{"compound": "slab model of the orthorhombic Pca21 HfO2 (100) surface (free-standing, 6 cation layers)", "system": "c is the polar axis, O adatoms bound as peroxide, 1 per 25 Å² on each surface", "method": "r2SCAN+rVV10", "remark": "not checked against measurements", "diagonal component of the surface stress tensor along the 5.01 Å cell edge (tension positive) [N/m]": 1.20, "surface stress f⊥ (perpendicular to the 5.01 Å cell edge, positive for tension) [N/m]": 1.13, "magnitude of the surface shear stress along the 5.01 Å cell edge [N/m]": 5.46}